Calculated properties

At the PBE level, a neutral sulfur-on-selenium antisite (S_Se) in Hg2S3SeZn2 (space group Pmm2, orthorhombic) (32-atom supercell) shows a computed largest Eg near the Fermi energy of 0.286 eV and a computed energy gap between occupied and unoccupied states of 0.286 eV.

According to HSE06@PBE, the (0001) facet of quartz (O2Si) (space group P3221, trigonal) (10.9 Å slab) has an electron affinity of 4.1 eV. Experimentally, O2Si (phase not stated) has an electron affinity of 0.9 eV.

According to PBE, AgF2Li (110) (space group I-42d, tetragonal) (7.3 Å slab) has a surface energy σ of 0.3 J/m2.

According to PBEsol, a neutral indium vacancy (V_In) (site 4 of 5) in a sheet of GaIn5Se6 (36 atoms per supercell, pure elements as reference) has a formation enthalpy of 2.3 eV.

According to PBEsol, CoCu2Ti (110) (space group P4mm, tetragonal) (6.4 Å slab) has a mean NN distance of 2.391 Å, a slab thickness between the outermost nuclei of 4.354 Å and a shortest interatomic contact of 2.291 Å.

According to PBE, Y2ScAlN4 (space group Cm) has a hole effective mass mh* harmonically averaged over directions of 0.676 m₀, a G_VRH of 46.49 GPa, a polycrystalline Young's modulus (Hill) of 122.4 GPa, a maximum zone-centre vibrational frequency of the computational cell of 677.0 cm⁻¹, a Poisson's ratio from the Hill-averaged bulk and shear moduli of 0.317 and a longitudinal sound velocity vl (polycrystalline) of 6.447 km/s.

At the PET-OMat-S (machine-learned potential) level, Li2NbO6Ta (space group R3, rhombohedral) shows an E_mix (ref. LiNbO3 and LiTaO3, both R3c) of 2.658 meV/atom.

At the PW91 level, NbWTi2O8 (space group Cm) shows a density of states N(E) averaged over approximately EF ± 0.4 eV of 0.210 states/eV per atom.

According to PBE+D3(BJ), a neutral Ga vacancy in CuAu-ordered InGaSb2 (space group P-4m2) (32-atom cell) (remark: doubtful) has a net μ_spin per cell of 0.013 Bohr magnetons and a largest local magnetic moment (spin contribution) of 0.002 Bohr magnetons.

At the rev-vdW-DF2 level, TlAlSe2 (space group I4/mcm) shows a V/N of 27 A^3/atom.

According to TPSS, Ca substituting for Y in YSeH (space group P-6m2) (under +0.5% of biaxial strain in the (0001) plane (on the ordered crystal's own axes), 1 in 8) (remark: doubtful: it includes the strain energy of another functional's geometry) has an energy of substitution of 2.4 eV.

According to rVV10, a zirconium substitutional on scandium (Zr_Sc) in Mo4ScTa (space group F-43m, cubic) (1/4 substitution) (remark: doubtful: it includes the strain energy of another functional's geometry) has an energy of substitution of -0.3 eV.

At the optB88-vdW level, S4TaW (space group P-6m2, hexagonal) shows a density of states N(E) averaged over approximately EF ± 0.4 eV of 0.350 states/eV per atom.

According to WC, Al2CoNi4Si3 (space group Amm2, orthorhombic) has a density of states N(E) averaged over approximately EF ± 0.4 eV of 0.390 states/eV per atom.

According to PW91, a neutral lead vacancy (V_Pb) (next to 3 S, 1 Se and 2 Te) in Pb4S2SeTe (space group P2/m, monoclinic) (32 atoms per supercell, pure elements as reference) (remark: doubtful: it includes the strain energy of another functional's geometry) has a formation enthalpy of 2.1 eV.

According to PBEsol, GaN (space group R-3m, rhombohedral) has a lattice constant a of 3.147 Å, a c-axis lattice parameter of 16.60 Å, a crystallographic density Dx of 5.860 g cm⁻³, a mean NN distance of 1.744 Å and a shortest interatomic contact of 1.505 Å. Experiment gives GaN (wurtzite, P63mc) a density of 6.1 g/cm³ (300 K).

According to LDA, a neutral gallium-on-arsenic antisite (Ga_As) (next to 4 Ga) in AlAs5Ga4 (space group Imm2, orthorhombic) (30-atom supercell) has a computed energy gap between occupied and unoccupied states of 0.000 eV.

According to PBE+D3(BJ), a niobium substitutional on tungsten (Nb_W) in Mo3S8W (space group P-6m2, hexagonal) (1/4 substitution) has a lattice constant a of 3.163 Å, a c-axis lattice parameter of 23.99 Å, an avg. dopant–NN distance (6 neighbors) of 2.431 Å and a volume change per atom of 0.099 %.

At the rev-vdW-DF2 level, an antimony substitutional on selenium (Sb_Se) in Mo2SeTe3 (space group P3m1, trigonal) (1/4 substitution) shows a computed energy gap between occupied and unoccupied states of 0.000 eV.

At the r2SCAN level, AgInNi (100) (space group I4mm, tetragonal) (6.3 Å slab) shows a WF of 4.2 eV.

At the r2SCAN level, a neutral phosphorus vacancy (V_P) in B2NP (space group R3m, rhombohedral) (52 atoms per supercell, pure elements as reference) shows a formation enthalpy of 2.4 eV.

At the PBE+D3(BJ) level, a 2D slab of MoSeTe (space group P-3m1, trigonal) (4-layer stack) shows an electron affinity of 3.7 eV.

At the PW91 level, the (010) surface of GaAl2P3 (space group Imm2) (5.8 Å film) shows a surface energy σ of 1.0 J/m2.

At the PBEsol level, a thin film exposing the (110) face of CZr (roughly 8 Å in thickness, outermost Zr sites occupied by Hf) shows a density of states N(E) averaged over approximately EF ± 0.2 eV of 0.491 states/eV per atom.

At the r2SCAN+D4 level, a 2D slab of GaIn3Se2Te2 (space group Cm, monoclinic) (1-layer-thick film) (remark: doubtful) shows an electron affinity of 4.2 eV.

According to PBE, AsGa3P2 (100) (space group I-4m2, tetragonal) (5.8 Å slab) has an electron affinity of 5.0 eV.

According to PET-MAD-S 1.6 (machine-learned potential), Al8As3PSb4 (space group I-4m2, tetragonal) has a longitudinal sound velocity vl (polycrystalline) of 5.189 km/s, a S-wave velocity of the polycrystalline material of 2.950 km/s and a Debye temperature from elastic constants of 330.6 K.

At the PBEsol level, a (110) film of ScInN2 (about 9 Å thick ({100} on the underlying cubic axes), with Al for the outermost Sc) shows an electron affinity of 4.2 eV.

At the HSE06@PBE level, AlGaN2 (11-20) (space group P3m1, trigonal) (7.9 Å slab) shows an electron affinity of 3.3 eV.

According to PET-OMAD-S+D3(BJ) (machine-learned potential), a sheet of MgZnI4 (space group P2/m) (2 layers) has a cleaving energy of 0.4 J/m2.

At the PBEsol level, the (001) surface of alpha-Sn (space group Fd-3m) (11.4 Å film, hydrogen-capped) shows a surface energy referenced to the bulk and molecular H2 of 0.634 J/m2.

At the PBE level, Co2NiO4Pt (space group P2/m, monoclinic) shows a density of states N(E) averaged over approximately EF ± 0.4 eV of 0.453 states/eV per atom and a spin polarization near EF of -2.69 %.